Compound  System  Theory  Remark  Bader charge of Zn (ground state) [e]  Bader charge of Zn (with the core hole, counting its charge) [e]
ZnO(101̄0) (wurtzite), hydroxylated, with 3.0 terminal OH/nm², 3.0 bridging OH/nm² and 3.0 H₂O/nm²  surface Zn atom (bonded to 4 O, and to O of the adsorbate; 1.4 Å below the adsorbate-free surface's top heavy atom) beside reacted HCOOH (split into CHO2 (on Zn) and H (on O)), adsorbate coverage of 0.75 per nm²  r2SCAN on r2SCAN+rVV10 geometries  other products may be lower  1.34  1.94